First-principles data

With HISS, we obtain for the (001) facet of potassium gallium selenide KGaSe2 (C2/c) (film 21.4 angstroms in thickness) a calculated E_g of 3.78 eV. With PBEsol, we obtain for the zirconium tungsten vanadium carbide Zr2WVC4 (R3m) a c33 of 474.9 GPa, a c44 of 211.1 GPa, a VRH Poisson's ratio of 0.242, a polycrystalline longitudinal elastic wave velocity v_l of 7.739 km s⁻¹, a transverse wave speed c_T in a polycrystalline solid of 4.516 km s⁻¹ and a Θ_D (elastic) of 670.2 K. Calculations on WC-type ruthenium monoboride (11-20) (film 9.9 angstroms in thickness) with WC (remark: doubtful: it includes the strain energy of another functional's geometry) yield a γ_surf of 3.35 J/m². Calculations on a neutral Ga-on-As antisite (site 2 of 4) in GaAl2As2Sb (P1) (48-atom cell) with TASK (remark: doubtful: the moment doesn't fit the electron count, so bands are partly filled on this k-mesh) yield a total spin magnetic moment of the cell of 0.966 Bohr magnetons and a highest spin moment of any atom of 0.183 Bohr magnetons. Calculations on the (001) facet of barium chromate(VI) (BaCrO4) (Cmcm) (film 7.9 angstroms in thickness) with r2SCAN yield a γ_surf of 0.26 J/m². With HISS+SOC, we obtain for a (001)-oriented slab of RhPt2Bi4 intermetallic (slab thickness of about 12 Å, indexed in the ordered cell, Bi atoms nearest the surface replaced with Sn) a mean density of states in a window of roughly ±0.2 eV centred on E_F of 0.393 states/eV per atom. With PBEsol, we obtain for W_U in lithium calcium uranium fluoride LiCaUF8 (I-4) (1/4 substitution) (remark: doubtful) a ΔE_sub of 4.98 eV. Calculations on V_Hf^0 in HfNi4Al3 intermetallic (P4/mmm) (32-atom supercell) with r2SCAN yield a mean radial displacement of the defect's first coordination shell (positive outward) of -0.014 Å and a largest host-atom relaxation distance of 0.095 Å.